MoWGe4 (Cmmm), at 12 GPa by WC → mean density of states in a window of roughly ±0.2 eV centred on EF 0.217 states/eV per atom
orthorhombic GdCoPbSi2 (Aem2), at 2.5 GPa by PBEsol → unit cell dimension a 6.219 angstrom, length of lattice vector b 6.048 angstrom, lattice parameter c 9.618 angstrom, mass per unit volume 8.804 g/cc, average nearest-neighbor distance ⟨dNN⟩ 2.391 angstrom, shortest bond length from Gd to its first coordination sphere 2.877 angstrom